r²SCAN run on Nb5Ir4Zn (space group P4/mmm) finished: Drude plasma energy ħΩ_p = 6.09 eV, Fermi-surface rms average of vF = 5.33 ×10⁵ m/s, ρλ = 7.52 ×10⁻¹⁶ Ω m², lowest Drude plasma frequency = 4.27 eV, largest intraband plasma frequency = 6.82 eV, resistivity scaling figure of merit ρλ for the best axis = 6.03 ×10⁻¹⁶ Ω m²
r²SCAN run on Ca3Al2Ge2 (space group C2/m) finished: Drude plasma energy ħΩ_p = 3.05 eV, Fermi-surface rms average of vF = 5.35 ×10⁵ m/s, ρλ = 29.3 ×10⁻¹⁶ Ω m², lowest Drude plasma frequency = 2.09 eV, largest intraband plasma frequency = 3.82 eV, resistivity scaling figure of merit ρλ for the best axis = 19.8 ×10⁻¹⁶ Ω m²
r²SCAN run on MgNi5P3 (space group Cmcm) finished: Drude plasma energy ħΩ_p = 2.54 eV, Fermi-surface rms average of vF = 2.75 ×10⁵ m/s, ρλ = 23.1 ×10⁻¹⁶ Ω m², lowest Drude plasma frequency = 2.07 eV, largest intraband plasma frequency = 2.75 eV, resistivity scaling figure of merit ρλ for the best axis = 19.6 ×10⁻¹⁶ Ω m²
r²SCAN run on Sr2Ir3AuSn4 (space group P-4m2) finished: Drude plasma energy ħΩ_p = 3.81 eV, Fermi-surface rms average of vF = 4.59 ×10⁵ m/s, ρλ = 16.4 ×10⁻¹⁶ Ω m², lowest Drude plasma frequency = 2.23 eV, largest intraband plasma frequency = 4.39 eV, resistivity scaling figure of merit ρλ for the best axis = 12.6 ×10⁻¹⁶ Ω m²